DFT results

amorphous SiO2 surface with OH at an areal density of 4.1 nm⁻², C atom (in a molecule with no bond to the surface; bonded to 2 C and N) of intact adsorbed aniline, adsorbed at an areal density of 0.69/nm²; r2SCAN ΔSCF on r2SCAN+rVV10 geometries (remark: not checked against measurements; one small patch, and a learned potential made the glass; the surface is metastable, as it has a lower form); C 1s binding energy shift vs. C bound to N and 2 C in gaseous aniline -0.11 eV; initial-state part of the C 1s shift (relative to C bonded to N and 2 C in gaseous aniline) 0.71 eV; final-state (screening) part of the C 1s shift (relative to C bonded to N and 2 C in gaseous aniline) -0.82 eV
bare α-Al2O3(0001), C atom (in C2H5; bonded to 3 H and C) of reacted ZnEt2 (split into C2H5Zn (on O) and C2H5 (on Al)), coverage 0.73 per nm²; r2SCAN ΔSCF on r2SCAN+rVV10 geometries (remark: not checked against measurements; other products may be lower); core-level C 1s binding-energy shift (relative to C bonded to 3 H and C in gaseous ZnEt2) -1.42 eV; initial-state part of the C 1s shift (relative to C bonded to 3 H and C in gaseous ZnEt2) -0.53 eV; final-state (screening) part of the C 1s shift (relative to C bonded to 3 H and C in gaseous ZnEt2) -0.89 eV
hydroxylated monoclinic HfO2(-111) surface (2.3 terminal OH/nm², 2.3 bridging OH/nm²), C atom (bonded to 2 H, O and C) of intact adsorbed SiMe3(OEt), adsorbed at an areal density of 0.76/nm²; PBEsol ΔSCF on r2SCAN+rVV10 geometries (remark: not checked against measurements); core-level C 1s binding-energy shift (relative to C bonded to 2 H, O and C in gaseous SiMe3(OEt)) -0.46 eV
Ru(0001), with a quarter layer of O in hcp hollows (2×2), C atom (bonded to N and 3 C) of intact adsorbed tBuNH2, coverage 0.99 per nm²; r2SCAN ΔSCF on r2SCAN+rVV10 geometries (remark: not checked against measurements; the hole is probably overscreened in this small cell); core-level C 1s binding-energy shift (relative to C bonded to N and 3 C in gaseous tBuNH2, after adding the adsorbate-free surface's work function) -0.24 eV; final-state (screening) part of the C 1s shift (relative to C bonded to N and 3 C in gaseous tBuNH2, after adding the adsorbate-free surface's work function) -1.86 eV
pristine Mo(110), C atom (in CO; bonded to O, and to 3 Mo of the surface) of the adsorbed product of the step CoCp(CO)2 → Co(C5H5)(CO)* + CO*, adsorbed at an areal density of 0.89/nm²; r2SCAN ΔSCF on r2SCAN+rVV10 geometries (remark: not checked against measurements; the product may have lower forms); C 1s core-level shift relative to C bonded to O and Co in gas-phase CoCp(CO)2, after adding the work function of the adsorbate-free surface -3.70 eV; initial-state part of the C 1s shift (relative to C bonded to O and Co in gaseous CoCp(CO)2, after adding the adsorbate-free surface's work function) -0.06 eV; final-state (screening) part of the C 1s shift (relative to C bonded to O and Co in gaseous CoCp(CO)2, after adding the adsorbate-free surface's work function) -3.64 eV
Si(100)-(2×1):H with H–Si–Si–H dimers, C atom (in C2H6Ga; bonded to 3 H and Ga; one of 2 alike) of the adsorbed product of the step Si-H* + GaMe3 → Si-GaMe2* + CH4, adsorbed at an areal density of 0.85/nm²; PBEsol ΔSCF on r2SCAN+rVV10 geometries (remark: not checked against measurements; the product may have lower forms); C 1s binding energy shift with respect to C bound to 3 H and one Ga in gaseous trimethylgallium -1.05 eV